orthorhombic Ba3Sc(CO3)F7 (space group Cmcm) / r2SCAN / nearest neighbours (C–O): 1.26 Å / nearest neighbours (Sc–F): 2.06 Å / nearest neighbours (Ba–F): 2.57 Å
trigonal LaCuZnP2 (space group P3m1) / r2SCAN / vibrational free energy (50 K): 33 meV/atom / vibrational free energy (100 K): 29 meV/atom / vibrational free energy (200 K): 10 meV/atom / vibrational free energy (298 K): -19 meV/atom / vibrational free energy (600 K): -150 meV/atom / vibrational free energy (1000 K): -384 meV/atom
Ba4Hf3S10 (space group I4/mmm) / r²SCAN+rVV10 and r²SCAN / mean longitudinal polar phonon: 34 meV
Ag3SbSe2S2 (space group C2) / r²SCAN and r²SCAN+rVV10 / static dielectric constant: 12.7
tetragonal Mg2Ni (space group I4/mcm), Ni 2p3/2 XPS peak / HSE06 / binding energy from the Fermi level: 849.97 eV
orthorhombic Sr3BCNCl2 (space group Pnma) / r2SCAN / isochoric specific heat at 298 K: 0.449 J/(g K)
tetragonal Ba3In2O6 (space group I4/mmm), p-type transport / r²SCAN with spin–orbit coupling / Seebeck coefficient at 300 K (doping 1e+18 per cm³): 576 μV/K / Seebeck coefficient at 300 K (doping 1e+19 per cm³): 378 μV/K / Seebeck coefficient at 300 K (doping 1e+20 per cm³): 188 μV/K / Seebeck coefficient at 300 K (doping 1e+21 per cm³): 53 μV/K
VCoGe (space group F-43m) / r2SCAN / rms displacement along one axis at 298 K (V): 0.059 Å / rms displacement along one axis at 298 K (Co): 0.058 Å / rms displacement along one axis at 298 K (Ge): 0.061 Å
orthorhombic ordered CdTe0.75S0.25 (space group Pmm2) / r2SCAN / band edge's slope at 300 K (conduction edge at a fixed lattice): -0.15 meV/K / band edge's zero point shift (conduction edge at a fixed lattice): -19 meV / band edge's shift at 300 K (conduction edge at a fixed lattice): -55 meV
beta-osmium tetraphosphide, for T = 600 K / r2SCAN / frequency below which heat is carried in 100 nm grains (50%): 94 cm-1 / frequency below which heat is carried in 100 nm grains (90%): 219 cm-1
trigonal Ba3SrSi2O8 (space group P-3m1) / r2SCAN (remark: has imaginary modes) / electronic permittivity: 3.25 / refractive index: 1.80 / birefringence: 0.051 / reflectance below the gap: 0.082 / electronic polarisability: 22.9 Å³ per formula unit / highest polar longitudinal frequency: 1054 cm-1
PbCuP2O7 (space group P21/c) / r2SCAN / isochoric specific heat at 298 K: 0.416 J/(g K)